Calculated properties

| Formula | System | Method | Remark | Defect level (+3/+2) above EV of a-InGaZnO4 [eV] |
|---|---|---|---|---|
| O vacancy with extra NH, near the a-Al2O3/a-InGaZnO4 interface | 0.2 Å into the amorphous InGaZnO4 from interface 1 | HSE06 hybrid DFT | one site in one model; a metastable level; the glass itself may hold the carrier; the passivant doesn't stay bonded at the defect; includes a wider rearrangement of the stack; an unsure charge correction; this method missed its lab check | 2.14 |